Computed values

BaAuAl2Sn [I4mm, no. 107] was studied in r2SCAN, where its Al NQCC (absolute value) equals 8.39 MHz and its frequency of the uppermost Al NQR line equals 2.51 MHz.

Within r2SCAN+U, RbCr2SnO8 [C2/m, no. 12] is found to have a Cr NQCC (absolute value) of 17.3 MHz, a frequency of the uppermost Cr NQR line of 8.85 MHz, a principal EFG component Vzz at the Sn site of 1.40 ×10²¹ V/m² and an EFG asymmetry (Sn) of 0.93.

CsCuScTe3 [P21/m] was studied in r2SCAN+rVV10, where its Cu NQCC (absolute value) equals 15.2 MHz, its frequency of the uppermost Cu NQR line equals 8.22 MHz, its principal EFG component Vzz at the Sc site equals -1.30 ×10²¹ V/m², its EFG asymmetry (Sc) equals 0.42, its Sc NQCC (absolute value) equals 6.89 MHz and its frequency of the uppermost Sc NQR line equals 1.45 MHz.

Within r2SCAN, SrMgIrO6 [P312] is found to have a Mg NQCC (absolute value) of 1.26 MHz, a frequency of the uppermost Mg NQR line of 0.379 MHz, a principal EFG component Vzz at the O site of -6.79 ×10²¹ V/m², an EFG asymmetry (O) of 0.74, an O NQCC (absolute value) of 4.20 MHz and a frequency of the uppermost O NQR line of 1.16 MHz.

Rb2Li2NpTe4 [C2/m, no. 12] was studied in r2SCAN+rVV10, where its Li NQCC (absolute value) equals 0.026 MHz and its frequency of the uppermost Li NQR line equals 0.013 MHz.

Within r2SCAN, wurtzite BeS is found to have a S NQCC (absolute value) of 0.736 MHz and a frequency of the uppermost S NQR line of 0.368 MHz.

HfTiSb [Pnma, no. 62] was studied in r2SCAN, where its Ti NQCC (absolute value) equals 13.6 MHz, its frequency of the uppermost Ti NQR line equals 2.84 MHz, its principal EFG component Vzz at the Sb site equals 6.60 ×10²¹ V/m², its EFG asymmetry (Sb) equals 0.18, its Sb NQCC (absolute value) equals 86.7 MHz and its frequency of the uppermost Sb NQR line equals 25.8 MHz.

Within r2SCAN, Nb3MoCo2 [Fmm2, no. 42] is found to have a Co NQCC (absolute value) of 11.9 MHz and a frequency of the uppermost Co NQR line of 2.40 MHz.

Within r2SCAN, stibiotantalite (TaSbO4) is found to have a Sb NQCC (absolute value) of 448 MHz and a frequency of the uppermost Sb NQR line of 133 MHz.

Ba2MgGa [R3m, no. 160] was studied in r2SCAN+rVV10, where its Ga NQCC (absolute value) equals 25.0 MHz and its frequency of the uppermost Ga NQR line equals 12.5 MHz.

Within r2SCAN, LaNiRu [Imma, no. 74] is found to have a Ni NQCC (absolute value) of 16.4 MHz, a frequency of the uppermost Ni NQR line of 8.41 MHz, a principal EFG component Vzz at the Ru site of -7.95 ×10²¹ V/m², an EFG asymmetry (Ru) of 0.69, a Ru NQCC (absolute value) of 88.5 MHz and a frequency of the uppermost Ru NQR line of 24.7 MHz.

CuPdGaO4 [Imma, no. 74] was studied in r2SCAN+U, where its Ga NQCC (absolute value) equals 13.8 MHz and its frequency of the uppermost Ga NQR line equals 7.68 MHz.